Simulation summary

Calculations on a neutral In vacancy defect (Vac_{In}) (site 2 of 3) in AlIn3N4 in Pm (32-atom simulation cell, with respect to the elemental phases) with PBE+D3(BJ) (remark: doubtful: it includes the strain energy of another functional's geometry) yield a formation energy of 6.10 eV.

Calculations on a neutral N vacancy defect (Vac_{N}) (site 2 of 2) in β-Si3N4 (28-atom simulation cell, Si-rich chemical potentials) with WC (remark: doubtful: it includes the strain energy of another functional's geometry) yield a formation energy of 3.68 eV.

Calculations on a neutral W self-interstitial (W_{i}) in WP in P-6m2 (36-atom simulation cell, W-rich chemical potentials) with GGA-PBEsol yield a formation energy of 8.66 eV.

With GGA-PBE, we obtain for neutral Ca on the Cu site (Ca_{Cu}) (site 1 of 3) in Cu10CaSr in P6/mmm (36-atom simulation cell, with respect to the elemental phases) a formation energy of 1.53 eV.

Calculations on neutral Ag on the Au site (Ag_{Au}) in AgAu in R-3m (32-atom simulation cell, Ag-rich chemical potentials) with MACE-MPA-0 (machine-learned potential) yield a formation energy of -0.09 eV.

With r²SCAN, we obtain for a neutral Hf vacancy defect (Vac_{Hf}) in a sheet of SnZrHfSe6 (36-atom simulation cell, with respect to the elemental phases) (remark: doubtful: it includes the strain energy of another functional's geometry) a formation energy of 8.00 eV.

With GGA-PBEsol, we obtain for a neutral N vacancy defect (Vac_{N}) (site 3 of 4) in NbTi7N8 in C2/m (32-atom simulation cell, with respect to the elemental phases) a formation energy of 2.59 eV.

With GGA-PBE, we obtain for a neutral O self-interstitial (O_{i}) in hexagonal GeO2 (27-atom simulation cell, Ge-rich chemical potentials) (remark: doubtful: it includes the strain energy of another functional's geometry) a formation energy of 4.42 eV.

With PBE+D3(BJ), we obtain for a neutral Sn vacancy defect (Vac_{Sn}) in Pt2SnSe6 in P-3m1 (36-atom simulation cell, with respect to the elemental phases) a formation energy of 3.26 eV.

With GGA-PBE, we obtain for neutral Cr on the Co site (Cr_{Co}) in L21 CrCo2Si (32-atom simulation cell, with respect to the elemental phases) (remark: doubtful: it includes the strain energy of another functional's geometry) a formation energy of 0.21 eV.

With MS2, we obtain for a neutral Sn vacancy defect (Vac_{Sn}) (next to 4 Ge) in SnGe in P3m1 (32-atom simulation cell, Sn-rich chemical potentials) (remark: doubtful: it includes the strain energy of another functional's geometry) a formation energy of 1.80 eV.

Calculations on neutral In on the Sb site (In_{Sb}) (site 2 of 2) in In2PSb in P3m1 (32-atom simulation cell, with respect to the elemental phases) with GGA-PBE (remark: doubtful) yield a formation energy of 0.93 eV.

Calculations on neutral S on the Se site (S_{Se}) in MoTaS2Se2 in P-6m2 (24-atom simulation cell, with respect to the elemental phases) with SCAN (remark: doubtful: it includes the strain energy of another functional's geometry) yield a formation energy of -0.44 eV.

With r²SCAN, we obtain for neutral Cd on the As site (Cd_{As}) (4-fold site) in Cd4SrBaAs4 in P-3m1 (30-atom simulation cell, with respect to the elemental phases) a formation energy of 2.95 eV.

Calculations on a neutral Cu interstitial in PbCl2 in Fm-3m (24-atom cell, Cl-rich) with MACE-MPA-0 (machine-learned potential) yield a formation energy of 1.97 eV.

Calculations on a neutral N interstitial in Li2PNO2 in Cmc21 (48-atom cell, from the pure elements) with GGA-PBEsol yield a formation energy of 4.11 eV.

Calculations on a neutral B vacancy defect (Vac_{B}) (site 1 of 2) in RuReB4 in P-6m2 (24-atom simulation cell, with respect to the elemental phases) with PET-OMat-S (machine-learned potential) yield a formation energy of 1.94 eV.

Calculations on a neutral S-on-Se antisite in CuGaSSe in Cc (under +0.75% of biaxial strain in the (001) plane ({001} on the underlying tetragonal axes), 32-atom cell, from the pure elements) with GGA-PBE yield a formation energy of -0.16 eV.

With LDA, we obtain for a neutral Se-on-S antisite in TiSnSSe3 in P3m1 (24-atom cell, from the pure elements) (remark: doubtful: it includes the strain energy of another functional's geometry) a formation energy of 0.39 eV.

Calculations on a neutral Al vacancy defect (Vac_{Al}) in Al4ZnMgO8 in F-43m (28-atom simulation cell, with respect to the elemental phases) with MACE-MPA-0 (machine-learned potential) yield a formation energy of 11.95 eV.

With PET-OMAD-S (machine-learned potential), we obtain for neutral H at an interstitial site (H_{i}) in sylvanite (AgAuTe4) (24-atom simulation cell, with respect to the elemental phases) a formation energy of 0.52 eV.

With GGA-PBEsol, we obtain for a neutral Ni vacancy defect (Vac_{Ni}) (next to 4 Co and 8 Ni) in Ni6CoMn in P4/mmm (32-atom simulation cell, with respect to the elemental phases) a formation energy of 1.84 eV.

Calculations on neutral Li at an interstitial site (Li_{i}) in SbSI in Pnma (24-atom simulation cell, with respect to the elemental phases) with PBE+D3 (remark: doubtful: it includes the strain energy of another functional's geometry) yield a formation energy of -0.61 eV.

With SevenNet-0 (machine-learned potential), we obtain for a neutral O vacancy defect (Vac_{O}) (next to 4 Mg and 2 Zn) in ZnMg4O5 in C2/m (30-atom simulation cell, with respect to the elemental phases) a formation energy of 5.78 eV.

Calculations on a neutral K-on-Mg antisite in K6MgO4 in P63mc (44-atom cell, from the pure elements) with optB88-vdW (remark: doubtful: it includes the strain energy of another functional's geometry) yield a formation energy of 4.54 eV.

Calculations on neutral Cr on the Nb site (Cr_{Nb}) (site 2 of 2) in Nb3CrS6 in P6322 (40-atom simulation cell, with respect to the elemental phases) with r²SCAN (remark: doubtful: it includes the strain energy of another functional's geometry) yield a formation energy of 2.15 eV.

With GGA-PBEsol, we obtain for a neutral Ca vacancy defect (Vac_{Ca}) in C15 Al2Ca (24-atom simulation cell, Al-rich chemical potentials) (remark: doubtful) a formation energy of 1.28 eV.

Calculations on a neutral Si vacancy defect (Vac_{Si}) (site 1 of 9) in GeSi9 in R3m (30-atom simulation cell, Ge-rich chemical potentials) with WC (remark: doubtful: it includes the strain energy of another functional's geometry) yield a formation energy of 3.32 eV.

Calculations on a neutral Ag vacancy defect (Vac_{Ag}) (next to 4 Ca and 8 Sn) in Sn4Ag2HfCa in P4/mmm (32-atom simulation cell, with respect to the elemental phases) with GGA-PBEsol yield a formation energy of 0.30 eV.

Calculations on neutral Au on the Ag site (Au_{Ag}) (next to 2 Ag, 1 Au, 5 Cu and 4 Sn) in Sn4Cu8Ag3Au in Cm (32-atom simulation cell, with respect to the elemental phases) with PET-OMAD-S (machine-learned potential) yield a formation energy of -0.17 eV.

Calculations on a neutral Ti vacancy defect (Vac_{Ti}) (next to 6 N) in HfTi3CN3 in P4/mmm (32-atom simulation cell, with respect to the elemental phases) with MACE-MPA-0 (machine-learned potential) yield a formation energy of 3.35 eV.

With LDA, we obtain for neutral Cd on the Mg site (Cd_{Mg}) in Sn2CdMgO6 in R3 (40-atom simulation cell, with respect to the elemental phases) (remark: doubtful: it includes the strain energy of another functional's geometry) a formation energy of 3.67 eV.